orthorhombic Hf1 N3 Ti1 Zr1 (Imm2, orthorhombic), -0.8% uniaxial deformation along [100] by r2SCAN meta-GGA → distance from zirconium to the furthest atom in its first coordination sphere 2.297 Å, average Poisson strain 0.199 %
orthorhombic Hf3 O8 Zr1 (Cmmm, orthorhombic), pressurized to 2.5 GPa by r2SCAN meta-GGA → distance from zirconium to the furthest atom in its first coordination sphere 2.194 Å, relative volume variation -0.892 %
orthorhombic zirconium cobalt hydride (Cmcm, orthorhombic), (001) in-plane biaxial strain of -1.5% by DFT (PBE) → distance from zirconium to the furthest atom in its first coordination sphere 2.267 Å, strain along the (001) plane normal 1.486 %
orthorhombic Hf1 O8 Zr3 (Cmmm, orthorhombic), pressurized to 6 GPa by DFT (PBEsol) → distance from zirconium to the furthest atom in its first coordination sphere 2.181 Å, relative volume variation -2.185 %
monoclinic Hf2 O8 Ti1 Zr1 (Pm, monoclinic), -2.4% uniaxial deformation along [001] by DFT (PBEsol) → distance from zirconium to the furthest atom in its first coordination sphere 2.302 Å, average Poisson strain 0.897 %
ZrPtSi2 (Pmn21), +1.5% biaxial strain in the (001) plane by DFT (PBEsol) → distance from zirconium to the furthest atom in its first coordination sphere 3.567 Å, strain along the (001) plane normal -1.299 %
orthorhombic Hf1 O8 Ti1 Zr2 (C222, orthorhombic), +0.8% uniaxial deformation along [001] by DFT (PBEsol) → distance from zirconium to the furthest atom in its first coordination sphere 2.162 Å, average Poisson strain -0.339 %
m-zirconium oxide, (001) in-plane biaxial strain of -1.5% by DFT (PBE) → distance from zirconium to the furthest atom in its first coordination sphere 2.295 Å, strain along the (001) plane normal 1.462 %
monoclinic Ge1 Si1 Ti1 Zr1 (Pm, monoclinic), (001) in-plane biaxial strain of +0.75% by DFT (PBEsol) → distance from zirconium to the furthest atom in its first coordination sphere 2.906 Å, strain along the (001) plane normal -0.660 %
monoclinic HZO (P21/m, monoclinic), (001) in-plane biaxial strain of -1.6% by DFT (PBEsol) → distance from zirconium to the furthest atom in its first coordination sphere 2.097 Å, strain along the (001) plane normal 1.291 %
Pb3ZrTi2O9 (Pmm2), -4.5% biaxial strain in the (010) plane by DFT (PBEsol) → distance from zirconium to the furthest atom in its first coordination sphere 2.162 Å, strain along the (010) plane normal 3.335 %
monoclinic C4 Nb1 W1 Zr2 (C2/m, monoclinic), +2.4% uniaxial deformation along [100] by r2SCAN meta-GGA → distance from zirconium to the furthest atom in its first coordination sphere 2.347 Å, average Poisson strain -0.550 %